With DFT-PBEsol, we obtain for the (001) surface plane of Pt$_{2}$Rh [I4$_{1}$/amd, tetragonal] (film thickness 17.4 Å) a work function of 5.52 eV. Calculations on the (10$\bar{1}$0) surface plane of PtZrSi [P$\bar{6}$2m, hexagonal] (film thickness 20.8 Å) with DFT-HSE06 yield a work function of 4.42 eV. Calculations on the (11$\bar{2}$0) surface plane of Ni$_{3}$Co [R$\bar{3}$m, rhombohedral] (film thickness 7.3 Å) with DFT-HSE06 (remark: doubtful) yield a work function of 4.13 eV. Calculations on the (010) surface plane of AgIrMoW [Pmm2, orthorhombic] (film thickness 15.7 Å) with DFT-r2SCAN yield a work function of 4.93 eV. With SG4, we obtain for the (10-10) surface of Sc4Rh2CuZn [R-3m] (6.6 Å film) a work function of 3.31 eV. Calculations on the (100) surface of CoPt4Ni4 [I4/mmm] (15.8 Å film) with DFT-r2SCAN yield a work function of 4.77 eV. With r2SCAN+SOC, we obtain for the (100) surface plane of AlGaHf [P4/nmm, tetragonal] (film thickness 3.8 Å) a work function of 4.18 eV. With DFT-PBEsol, we obtain for a (101) thin film of AlCr$_{4}$V (around 8 angstroms thick, outermost chromium swapped out for manganese) (remark: doubtful) a work function of 4.25 eV.